Calculated properties

crystal & functional & remark & reaction energy (each species adsorbed separately) [eV] \\
\hline
surface reaction CH$_2$CHCHCH$_2$O_ads → CH$_2$CHCCH$_2$O_ads + H_ads on single-crystal Ru(10$\bar{1}$5) & optB88-vdW//rev-vdW-DF2 & not checked against measurements & 0.09 \\
surface reaction Al(CH$_3$)$_2$F_ads → Al(CH$_3$)$_2$_ads + F_ads on single-crystal Mo(110) & rev-vdW-DF2 & this method puts whole depositions too far uphill; a pose with a barely broken bond is lower & 0.40 \\